{"formula": "orthorhombic BaY2Se4", "sg": "Cmcm, orthorhombic", "xc": "HSE", "ε∞": 6.05, "refractive index (RI)": 2.46, "double refraction": 0.041, "electronic zero-frequency reflectivity R(0)": 0.178, "optical polarizability [Å³ per formula unit]": 30.2}
{"formula": "NaMg4(AsO4)3", "sg": "I-42d", "xc": "HSE", "ε∞": 2.84, "refractive index (RI)": 1.69, "double refraction": 0.040, "electronic zero-frequency reflectivity R(0)": 0.065, "optical polarizability [Å³ per formula unit]": 20.2}
{"formula": "orthorhombic BaCe2O4", "sg": "Pnma, orthorhombic", "xc": "HSE", "ε∞": 4.07, "refractive index (RI)": 2.02, "double refraction": 0.038, "electronic zero-frequency reflectivity R(0)": 0.114, "optical polarizability [Å³ per formula unit]": 14.8}
{"formula": "monoclinic Na6(PO4)2·H2O", "sg": "C2/c, monoclinic", "xc": "r²SCAN", "ε∞": 2.30, "phonon contribution to the static permittivity": 5.27, "refractive index (RI)": 1.52, "double refraction": 0.028, "electronic zero-frequency reflectivity R(0)": 0.042, "optical polarizability [Å³ per formula unit]": 15.3, "measured": "Na6(PO4)2(H2O)1 (phase not stated): refractive index 1.499 (at 589 nm, in the basal plane)"}
{"formula": "monoclinic TlBiP2S6", "sg": "P2_1, monoclinic", "xc": "r²SCAN", "ε∞": 6.58, "phonon contribution to the static permittivity": 14.8, "refractive index (RI)": 2.57, "double refraction": 0.073, "electronic zero-frequency reflectivity R(0)": 0.193, "optical polarizability [Å³ per formula unit]": 38.8}
{"formula": "monoclinic Ag3Cr(PO4)2", "sg": "C2/m, monoclinic", "xc": "r2SCAN+U and HSE06", "remark": "has imaginary modes", "ε∞": 3.71, "refractive index (RI)": 1.93, "double refraction": 0.041, "electronic zero-frequency reflectivity R(0)": 0.100, "optical polarizability [Å³ per formula unit]": 18.8, "max. polar LO freq. [cm^-1]": 1173}
{"formula": "Ca(BF4)2", "sg": "C2/m", "xc": "HSE", "ε∞": 1.79, "refractive index (RI)": 1.34, "double refraction": 0.013, "electronic zero-frequency reflectivity R(0)": 0.021, "optical polarizability [Å³ per formula unit]": 7.01, "measured": "Ca(BF4)2 (Pbca): refractive index 1.36 (single crystal, at 589 nm, middle principal value), size of the birefringence 0.002 (single crystal, at 589 nm)"}
{"formula": "rhombohedral Ag3InF6", "sg": "R-3c, rhombohedral", "xc": "HSE", "ε∞": 2.53, "refractive index (RI)": 1.59, "double refraction": 0.015, "electronic zero-frequency reflectivity R(0)": 0.052, "optical polarizability [Å³ per formula unit]": 12.7}